{"compound": "In2BeBa2Se6", "space_group": "Cc", "system": "(010) surface plane", "method": "r2SCAN+rVV10", "surface energy σ [J m-2]": 0.45}
{"compound": "SnKAs", "space_group": "P-3m1", "method": "r2SCAN+rVV10", "bulk modulus B0 [GPa]": 31}
{"compound": "SrSiF", "space_group": "R-3m", "method": "r2SCAN+rVV10", "mean atomic volume [Å^3/atom]": 19.9}
{"compound": "Rh2CuSe2S2", "space_group": "F-43m", "method": "r²SCAN", "total magnetic moment per atom [Bohr magnetons per atom]": 0.00}
{"compound": "Y2V2O7", "space_group": "Fd-3m", "method": "r²SCAN", "formation energy [eV per atom]": -3.25}
{"compound": "Ga3Al2O6(AsO4)", "space_group": "R-3", "method": "r2SCAN+rVV10", "elastic shear modulus [GPa]": 79, "elastic modulus [GPa]": 201}
{"compound": "AgTaO3", "space_group": "Pnn2", "method": "r²SCAN", "density ρ [g cm⁻³]": 8.12, "energy above the convex hull of competing phases [meV per atom]": 93, "atomisation energy per atom [eV per atom]": 5.98, "observed": "AgTaO3 (perovskite type): density = 9.244 g/cm³ (X-ray cell volume)"}
{"compound": "Fe12Na12Te7SeO48", "space_group": "R-3", "method": "r2SCAN+rVV10", "density ρ [g cm⁻³]": 4.64, "energy above the convex hull of competing phases [meV per atom]": 24, "atomisation energy per atom [eV per atom]": 4.46}
{"compound": "LiSbTe2", "space_group": "P-3m1", "system": "(20-21) surface plane", "method": "r2SCAN+rVV10", "remark": "perhaps lowered by a distortion", "surface energy σ [J m-2]": 0.39}
{"compound": "Mo6LaLiSe6S2", "space_group": "P1", "system": "neutral V_Se defect, at the Se-rich extreme", "method": "r2SCAN+rVV10", "defect formation enthalpy ΔHf [eV]": 3.67}
{"compound": "GaFeCa2O6", "space_group": "P21/c", "method": "r2SCAN+U", "bulk modulus B0 [GPa]": 170}
{"compound": "PaLaO4", "space_group": "R-3m", "method": "r²SCAN", "bulk modulus B0 [GPa]": 188}
{"compound": "ZnLi2Se2", "space_group": "Pmn21", "system": "(010) surface plane", "method": "r2SCAN+rVV10", "surface energy σ [J m-2]": 0.49}
{"compound": "Ni5B2", "space_group": "C2/c", "method": "r²SCAN", "elastic shear modulus [GPa]": 86, "elastic modulus [GPa]": 232}
{"compound": "VCsF3", "space_group": "P63/mmc", "method": "r2SCAN+U", "density ρ [g cm⁻³]": 4.35, "energy above the convex hull of competing phases [meV per atom]": 33}
{"compound": "Mo3GaSi5", "space_group": "Pnma", "method": "r²SCAN", "total magnetic moment per atom [Bohr magnetons per atom]": 0.00}
{"compound": "BeS", "space_group": "Cc", "method": "r²SCAN", "elastic shear modulus [GPa]": 56, "elastic modulus [GPa]": 136}
{"compound": "SnRhAg23Sb7O32", "space_group": "C2", "method": "r²SCAN", "total magnetic moment per atom [Bohr magnetons per atom]": 0.00}
{"compound": "Rh2Se3", "space_group": "Pbcn", "method": "r2SCAN+rVV10", "mean atomic volume [Å^3/atom]": 18.1}
{"compound": "MgSi4C4O", "space_group": "R3m", "method": "r2SCAN+rVV10", "density ρ [g cm⁻³]": 3.26, "energy above the convex hull of competing phases [meV per atom]": 48, "atomisation energy per atom [eV per atom]": 6.29}
{"compound": "Sc5Sr2O9", "space_group": "C2/m", "system": "(111) surface plane", "method": "r²SCAN", "surface energy σ [J m-2]": 1.22}
{"compound": "BN", "space_group": "P63/mmc", "method": "a calculation of effective masses (r2SCAN on HSE06's structure, without spin-orbit coupling)", "energy separation between the CBM and the opposite-spin conduction band edge [eV]": 0.00, "CB to CB+1 separation ΔE at the CBM k-point [eV]": 3.81, "minimum splitting between the top two valence bands near the VBM [eV]": 0.00, "effective hole mass mh* along the direction of smallest mass [m0]": 0.79, "hole effective mass in the heaviest direction [m0]": 24.87, "absolute VBM offset between spin channels [eV]": 0.00}
{"compound": "Cd2MgO3", "space_group": "Cmc21", "method": "derived from HSE06, and from the study of doping limits (r2SCAN, against HSE06's band edges)", "width of the Fermi-level window between the doping limits [eV]": 3.69}
{"compound": "BiSiAsO6", "space_group": "P312", "method": "r²SCAN", "total magnetic moment per atom [Bohr magnetons per atom]": 0.00}
{"compound": "Ga25TlSbAs25", "space_group": "P1", "method": "r2SCANh", "density ρ [g cm⁻³]": 5.46, "energy above the convex hull of competing phases [meV per atom]": 20}
{"compound": "Ag15Ge2P15N32", "space_group": "I-4", "method": "HSE06", "formation energy [eV per atom]": -0.06}
{"compound": "In2MgK2Cs2As4", "space_group": "C2/m", "method": "r2SCAN+rVV10", "mean atomic volume [Å^3/atom]": 32.8}
{"compound": "ZnSiO3 ilmenite", "method": "r²SCAN", "formation energy [eV per atom]": -2.38, "observed": "ZnSiO3 (phase not stated): formation enthalpy = -2.6171 eV/atom (298 K)"}
{"compound": "Al3CrMoSi", "space_group": "C2", "method": "r²SCAN", "elastic shear modulus [GPa]": 78, "elastic modulus [GPa]": 197}
{"compound": "MoScGe", "space_group": "P4/nmm", "method": "r²SCAN", "formation energy [eV per atom]": -0.56}
{"compound": "Os2Ti4O", "space_group": "Fd-3m", "method": "r²SCAN", "mean atomic volume [Å^3/atom]": 13.9}
{"compound": "Ti4NiCd4", "space_group": "I4/mmm", "method": "r²SCAN", "remark": "the magnetic order is undecided", "maximum magnetic moment on an individual atom [μB]": 0.26, "magnetisation μ0M [T]": 0.00, "magnitude of the spin polarisation P at the Fermi energy [%]": 0.00, "energetic preference for ferromagnetism over the lowest-lying alternative ordering [meV per magnetic atom]": -1}